Simulation summary

1. tetragonal KAtCl4 [I4/mcm, #140]: r2SCAN+rVV10 m* of holes parallel to the (001) plane 28 m₀, hole eff. mass (c direction) 17 m₀
2. monoclinic K3Cr(CO3)(PO4) [P21/m, #11]: r2SCAN+U mh* (∥ a) 5.8 m₀, mh* along b 11 m₀
3. NaLiPb2Br6 [R3]: r2SCAN+rVV10 m* of holes parallel to the (001) plane 1.2 m₀, hole eff. mass (c direction) 1.6 m₀
4. Rh2TeSCl2 [Cm]: r2SCAN+rVV10 hole effective mass at 16° from the a axis 0.87 m₀, mh* along b 3.3 m₀, hole effective mass at 16° from the normal to the ab plane 4.2 m₀